compound & case & functional & remark & result \\
\hline
GaN & complex of a Cd-on-Ga substitution and a Zn-on-Ga substitution, charge -1, spin 1/2, about C1 symmetry & r2SCAN on HSE06 geometries & - & combined contribution of all cadmium atoms to the net spin magnetisation 0.04 electrons; combined contribution of all gallium atoms to the net spin magnetisation -0.01 electrons; combined contribution of all nitrogen atoms to the net spin magnetisation 0.94 electrons; combined contribution of all zinc atoms to the net spin magnetisation 0.03 electrons \\
α-quartz SiO2 & Cd-on-Si substitution, charge +1, spin 3/2, about C1 symmetry & DD-PBE0 on HSE06 geometries & a lower, rearranged state exists & combined contribution of all cadmium atoms to the net spin magnetisation 0.00 electrons; combined contribution of all oxygen atoms to the net spin magnetisation 3.01 electrons; combined contribution of all silicon atoms to the net spin magnetisation -0.01 electrons \\